DFT results

We ran r2SCAN on As substituting for Si in Li15Si4 (I-43d) (1 in 8) (remark: doubtful: it includes the strain energy of another functional's geometry) and found that its substitution energy is -2.35 eV. When Sn substituting for Ga (site 1 of 4) in Ga4Al4As3Sb5 (P1) (1 in 8) is calculated with r2SCAN+D3(BJ)+SOC (remark: doubtful: it includes the strain energy of another functional's geometry), the substitution energy is 0.96 eV.